First-principles data

Formula	Case	Functional	Remark	Core-level Ni 2p3/2 binding energy (from the Fermi level, calibrated to one measured line) [eV]
bare NiSi(010), in the setting Pnma, whose b is the shortest axis	surface Ni atom (bonded to 4 Si, and to N and Ta of the adsorbate; 0.4 Å above the adsorbate-free surface's top heavy atom) beside reacted Ta(NMe2)5 (split into C8H24N4Ta (on Ni and Si) and C2H6N (on Ni and Si)), coverage 0.44 per nm²	RPBE ΔSCF on r²SCAN+rVV10 geometries	its lab check passed, but had no case like this; the thin slab distorts; the surface is metastable, as it has a lower form; its calibration, in a metal, may not carry over; other products may be lower	853.13